Computed values

Calculations on the etch step (*Si)2(*SiH)Si(OH) + HF(g) → (*Si)2(*SiH)SiF + H2O(g) (HF replacing OH) on Si(100)-(2×1) with one OH and one H on each dimer, all OH on the same side of the dimer row (1.18 nm² surface cell) with r2SCAN+rVV10 yield a Si-F distance at the transition state (a bond that the reaction forms) of 2.20 Å, a O-H distance at the transition state (a bond that the reaction forms) of 1.03 Å, a F-H distance at the transition state (a bond that the reaction breaks) of 1.44 Å, a Si-O distance at the transition state (a bond that the reaction breaks) of 1.82 Å and a lower bound on the transition state's imaginary frequency of 339 cm-1. Calculations on the etch step (*Ge)(*Si)SiF2 + HF(g) + H2O(g) → (*Si)SiF3 + *GeH + H2O(g) (HF breaking the Si-Ge back bond, with H2O as the proton's relay; once the site has reacted with 1 HF) on Si0.5Ge0.5(100)-(2×1), with one H on each dimer atom (at a site where one Si atom starts bonded to F at 1.60, F at 1.60, Si at 2.35, Ge at 2.38 Å, 1.22 nm² cell) with r2SCAN+rVV10 (remark: one random arrangement of the alloy) yield a Si-F distance at the transition state (a bond that the reaction forms) of 1.63 Å, a O-H distance at the transition state (a bond that the reaction forms) of 0.98 Å, a Ge-H distance at the transition state (a bond that the reaction forms) of 1.99 Å, a F-H distance at the transition state (a bond that the reaction breaks) of 2.80 Å, a O-H distance at the transition state (a bond that the reaction breaks) of 1.09 Å and a Si-Ge distance at the transition state (a bond that the reaction breaks) of 2.89 Å. Calculations on the etch step (*CH2)SiF2(CH3) + HF(g) → *CH3 + SiF3(CH3)(g) (HF breaking the last Si-C back bond) on low-cristobalite SiO2(101) carrying 4.9 single silanol (≡Si–OH) sites per nm² (1.63 nm² surface cell) with r2SCAN+rVV10 yield a Si-F distance at the transition state (a bond that the reaction forms) of 1.84 Å, a C-H distance at the transition state (a bond that the reaction forms) of 1.31 Å, a F-H distance at the transition state (a bond that the reaction breaks) of 1.24 Å, a Si-C distance at the transition state (a bond that the reaction breaks) of 2.06 Å and a lower bound on the transition state's imaginary frequency of 795 cm-1. With r2SCAN+rVV10, we obtain for the etch step (*NH)2(*O)Si(OH) + HF(g) → (*NH)(*O)SiF(OH) + *NH2 (HF breaking the Si-N back bond) on a-Si2N2O (1.7 NH2 nm⁻², 3.4 OH nm⁻², 3.4 NH nm⁻²) (Si site, starting coordination 2 O (1.62, 1.66 Å) + 2 N (1.70, 1.73 Å), rupture of the 1.73 Å bond, lateral cell area 1.18 nm²) (remark: one patch of a glass that a learned potential made; one site of one small amorphous model; the surface is metastable, as it has a lower form) a Si-F distance at the transition state (a bond that the reaction forms) of 2.25 Å, a N-H distance at the transition state (a bond that the reaction forms) of 1.06 Å, a F-H distance at the transition state (a bond that the reaction breaks) of 1.57 Å, a Si-N distance at the transition state (a bond that the reaction breaks) of 1.85 Å and a lower bound on the transition state's imaginary frequency of 209 cm-1. With r2SCAN+rVV10, we obtain for the etch step (*N)2(*NH)SiCl + HF(g) + HF(g) → (*N)2(*NH)SiF + HCl(g) + HF(g) (HF replacing Cl, with a second HF as the proton's relay) on β-Si3N4(0001) slab covered with 6.0 Cl/nm² and 6.0 NH/nm² (1.50 nm² surface cell) a Si-F distance at the transition state (a bond that the reaction forms) of 2.05 Å, a F-H distance at the transition state (a bond that the reaction forms) of 1.32 Å, a Cl-H distance at the transition state (a bond that the reaction forms) of 1.78 Å, a F-H distance at the transition state (a bond that the reaction breaks, shorter of two) of 1.01 Å, a F-H distance at the transition state (a bond that the reaction breaks, longer of two) of 1.03 Å and a Si-Cl distance at the transition state (a bond that the reaction breaks) of 2.36 Å.